DFT results

Task: estimate the r2SCAN (our DFT code, on VASP's structure) result for the arsenic dopant replacing silicon at site 4 of atomic plane 5 (coordinated by 4 Si) at the interface between silicon and amorphous Ti0.50Si0.50, sample 14.
Answer: bulk-to-site segregation energy -0.24 eV and change in electron barrier height (ΔΦ_B,n) -0.611 eV

Task: estimate the r²SCAN result for a-Ti0.50(Si,Ge)0.50/Si0.5Ge0.5 interface model 22 with Sb_Ge in plane 5 (site 3, first shell of 2 Ge and 2 Si).
Answer: dopant-induced volume change ΔV 7.23 Å³, post-dopant-removal residual energy 0.00029 eV and residual volume change after dopant removal (absolute value) 0.14 Å³

Task: estimate the r²SCAN result for W Σ3(112) with H_i at GB site 1.
Answer: excess free volume 0.185 Å and specific GB resistivity γ 1.038 fΩ m²

Q: What does MP2 (Psi4, basis: jun-cc-pV(Q+d)Z) give for the decomposition of F(H3SiO)2Si–OCF3 by loss of COF2?
A: The energy of reaction (Δ_rE) is -0.180 eV.

Q: What does r2SCAN (our DFT code, on a learned potential's structure, coarse mesh) give for a Σ13(510) grain boundary in molybdenum with carbon replacing the host atom at the compressed site?
A: The segregation energy per defect is -1.30 eV and the interfacial energy of the grain boundary is 1.13 J/m².

Q: What does HSE06 + spin-orbit coupling give for B-doped a-Ti0.50(Si,Ge)0.50/Si0.5Ge0.5 contact sample 18 (dopant on Si site 1, plane 2, coordination: 2 Ge + 2 Si)?
A: The bulk-to-site segregation energy is -0.47 eV and the change in electron barrier height (ΔΦ_B,n) is 0.340 eV.

Q: What does a tunnelling model on HSE06 + spin-orbit coupling give for a substitutional indium impurity at the amorphous-Ti0.50Si0.50-on-Si contact (sample 19, atomic plane 2, Si site 4, first shell of 1 Ti and 4 Si)?
A: The log₁₀ of contact resistivity ρ_c in Ω-cm² is -9.05.

Task: estimate the r2SCAN (VASP, relaxed, arrangements: 10, mesh: 3) result for Si migration along the Si¹⁺–O–Si⁴⁺ path at the Si(111)/SiO2 interface (model A, across 17, ∠Si–O–Si = 139°).
Answer: defect formation energy relative to the atom in c-Si 3.40 eV